Calculated properties

formula & system & theory & remark & result \\
\hline
clean Si(001)-(2×1) surface & reaction H2O(g) → OH* + H* (dissociative adsorption) at the two atoms of one dimer (bare Ge and bare Ge), 2.36 nm² simulation cell & transition-state theory on RPBE//r²SCAN+rVV10 & r2SCAN+rVV10 missed its lab check on barriers; the adsorbed state is at another site & log10 of the rate constant of crossing the barrier in s⁻¹ (from the adsorbed state, 400 °C) 5.3; log10 of the rate constant of crossing the barrier in s⁻¹ (from the adsorbed state, 600 °C) 7.0; log10 of the rate constant of crossing the barrier in s⁻¹ (from the adsorbed state, 800 °C) 8.0 \\
clean Si(001)-(2×1) surface & reaction Si2H6(g) → SiH3* + SiH3* (dissociative adsorption; the two halves go to the two atoms of one dimer) at whichever two nearby dimer atoms give the lowest path (bare Si and bare Si), 2.36 nm² simulation cell & transition-state theory on r²SCAN+rVV10 & this method missed its lab check on barriers; a lower path may exist & log10 of the rate constant of crossing the barrier in s⁻¹ (from the adsorbed state, 800 °C) 9.5; log10 of the rate constant of crossing the barrier in s⁻¹ (from the adsorbed state, 1000 °C) 10.0 \\
α-cristobalite SiO₂(101) with 4.9 single Si-OH groups per nm² & reaction O-Zr(C5H5)(NMe2)2* + H → O-Zr(C5H5)(NMe2)* + HNMe2 (ligand's removal by a hydrogen atom; following O-H* + ZrCp(NMe2)3 → O-Zr(C5H5)(NMe2)2* + HNMe2; the grafted Zr is bonded to one O of the surface), 1.63 nm² simulation cell & transition-state theory on rev-vdW-DF2//r²SCAN+rVV10 & not checked against measurements; the surface has already gained unpaired spins & log10 of the rate constant of crossing the barrier in s⁻¹ (from the adsorbed state, 100 °C) 11.4; log10 of the rate constant of crossing the barrier in s⁻¹ (from the adsorbed state, 200 °C) 11.8; log10 of the rate constant of crossing the barrier in s⁻¹ (from the adsorbed state, 300 °C) 12.0; log10 of the rate constant of crossing the barrier in s⁻¹ (from the adsorbed state, 400 °C) 12.2 \\